DFT results

At the DFT-r2SCAN level, La₃Cu₂Ga₂ [C2/m, No. 12] shows a cell length a of 11.22 Å, a lattice parameter b of 4.487 Å, a unit-cell parameter c of 7.424 Å, a D_calc of 6.503 g/cm^3, a mean nearest-neighbour (NN) spacing of 2.767 Å and a β (conventional cell) of 111.0 °.
At the PBEsol+SOC level, TiRu₃ [Pm-3m, No. 221] shows a bulk modulus B0 of 274 GPa.
At the HSE06+D3 level, C₄H₉NO₄S [Pc, No. 7] shows a theoretical Eg of 5.49 eV.
At the DFT-PBEsol level, V₃FeAl₂C₂ [P3m1, No. 156] shows a D_calc of 5.183 g/cm^3, a mean nearest-neighbour (NN) spacing of 2.148 Å, a cell length a of 2.884 Å, a unit-cell parameter c of 12.75 Å and an average nearest-neighbor distance at the 3-coordinate Fe site of 1.932 Å.
According to RPA@r²SCAN, Pb₂FeH₆ [Fm-3m, No. 225] has an E_f of 0.26 eV/atom.
According to SevenNet-l3i5 (machine-learned potential), Sr₂ScPt₄Ga₃ [P-4m2, No. 115] has an elastic stiffness c44 of 22.52 GPa, a Poisson's ratio νH in the Hill approximation of 0.406, a polycrystalline longitudinal sound velocity of 3.527 km/s, a speed of sound (shear waves, polycrystal) of 1.402 km/s and a ΘD (elastic) of 171.7 K.
At the r²SCAN+D3(BJ) level, ZrSnTe₄ [Cmc2₁, No. 36] (under uniaxial strain of +2.25% in the [010] direction) shows an energy difference ΔE with respect to the unstrained lattice of 1.047 meV/atom and a uniaxial stress (tension positive) of 0.473 GPa.
According to MACE-MPA-0 (machine-learned potential), BeCdHgS₃ [P3m1, No. 156] has a volume of 22.3 Å³ per atom.
According to r²SCAN+SOC, Mg₂Pb₃S₃Se₂ [R-3m, No. 166] has a theoretical minimum direct band gap of 0.973 eV.
At the DFT-HSE06 level, Sr₂ZrPd₃Sb₄ [P-4m2, No. 115] shows an E_f of -0.94 eV/atom.
At the DFT-PBEsol level, Rb₂K₂AgAuSb₂ [Pm, No. 6] shows a volume of 34.8 Å³ per atom.
According to DFT-r2SCAN, ordered Cs₀.₅Rb₀.₂₅K₀.₂₅CdP [C2/m, No. 12] ((010) in-plane biaxial strain of +2%) has a harmonic mean of the directional hole effective masses of 0.120 m0, an energy difference ΔE with respect to the unstrained lattice of 4.310 meV/atom and an average in-plane stress (tensile positive) of 1.210 GPa.